S2 Se4 Sn3 [R3, No. 146]; PBE+D3(BJ) (remark: without LO-TO splitting); maximum zone-center phonon frequency (no LO-TO splitting) 295 1/cm
delafossite copper aluminum oxide [R3̄m, No. 166], -2.4% isotropic strain within the (0001) plane; DFT (PBE); calculated minimum direct energy gap 2.577 eV
wurtzite aluminum phosphide [P6₃mc, No. 186], at p = 1.5 GPa; DFT (PBEsol); volume 20.1 Å^3/atom
alpha-platinum dioxide [P3̄m1, No. 164], (0001) biaxial strain, ε_∥ = +3.6%, ε_⊥ = 0; PBE+D3(BJ) (remark: without LO-TO splitting); maximum zone-center phonon frequency (no LO-TO splitting) 518 1/cm; vs measured: unstrained PtO2 (α, P-3m1): highest zone-centre phonon = 560 cm⁻¹ (Eg, highest of Raman-active modes only, Raman scattering)